| crystal | space group | case | theory | remark | result | observed |
|---|---|---|---|---|---|---|
| ordered Ta0.5Nb0.5Mo2P3 | P-6m2 | Sb atom occupying a P lattice site (Sb_P) (next to 3 Mo and 3 Ta), 1 out of 18 | PET-OMat-S (machine-learned potential) | - | substitutional energy 2.65 eV | - |
| Hf4ZrC4 | I4/m | P substituting for C, 1 in 16 | DFT (PBEsol) | - | electronic density of states near the Fermi level (within about 0.4 eV) 0.298 states/eV per atom | - |
| B1 CrN | - | Pt atom occupying a Cr lattice site (Pt_Cr), 1 out of 16 | DFT-LDA | not the ground state; doubtful: it includes the strain energy of another functional's geometry | substitutional energy 4.65 eV | - |
| CdS | R3m | - | HSE06 hybrid DFT | - | calculated E_g^dir 2.135 eV | CdS (hexagonal, P63mc): band gap = 2.42 eV |
| thortveitite-type Sc2Ge2O7 | C2/m | - | r2SCAN+D3(BJ)-ATM | doubtful: it includes the strain energy of another functional's geometry | formation energy from the elements -2.80 eV per atom | - |
| ScPtAgZn | F-43m | - | r2SCAN+rVV10+SOC | - | volume 16.3 A^3/atom | - |
| Zr6Ru2Li3Zn | I4mm | - | r2SCAN meta-GGA | - | electronic density of states near the Fermi level (within about 0.4 eV) 0.849 states/eV per atom; VRH shear modulus G 39.19 GPa; isotropic Young's modulus in the Voigt–Reuss–Hill (VRH) scheme 103.0 GPa; alloy formation enthalpy from the P4/mmm parent compounds Zr3RuZn2 and Zr3RuLi2 -18.53 meV per atom; Poisson's ratio (Hill) 0.314; longitudinal wave speed c_L in a polycrystal 4.760 km s⁻¹ | - |
| Sc8Co6GaGe | I4/mmm | - | PBEsol+DMFT | - | long-time d-shell moment in the paramagnet (maximum over sites) 0.322 Bohr magnetons; largest instantaneous d-shell magnetic moment 1.436 Bohr magnetons; mass enhancement m*/m 1.486 | - |
| RhPt2 | I41/amd | (001) surface, 5.8 Å film | HISS | - | calculated band gap 0.00 eV | - |
| LiMnAsO5 | P-1 | - | mBEEF | - | maximum site-projected spin moment 2.677 Bohr magnetons | - |
| Ti3SiO8 | Pm | Bi atom occupying a Ti lattice site (Bi_Ti) (site 3 of 3), 1 out of 6 | r2SCAN meta-GGA | - | substitutional energy 8.34 eV | - |
| CaIn2Ir4Sn4 | - | slab model of the (001) surface, around 14 Å in thickness, indices relative to the ordered structure's axes | HSE06 hybrid DFT | - | WF 4.78 eV | - |
| K3ScCl6 | R-3 | - | evGW0@r2SCAN | - | calculated largest energy gap near the Fermi level 8.772 eV; calculated E_LUMO − E_HOMO 8.772 eV | - |
| CoC | Fm-3m | - | WC | - | volume 7.8 A^3/atom | - |
| Ga2AlPSb2 | Cm | Te atom occupying a Sb lattice site (Te_Sb), 1 out of 10 | PET-OMat-S+D3(BJ) (machine-learned potential) | - | substitutional energy -0.13 eV | - |
| Sr3Ta2O7 | I4/mmm | vanadium atom occupying a Ta lattice site, 1 out of 4 | vdW-DF | doubtful: it includes the strain energy of another functional's geometry | substitutional energy -1.06 eV | - |